Simulation summary

According to DFT (r2SCAN), Si(110) contacted by SnP3 has an interface energy E_int of 0.41 J/m².
At the DFT (r2SCAN) level, AlN(000-1) contacted by YIn3 shows an interface energy E_int of 1.50 J/m².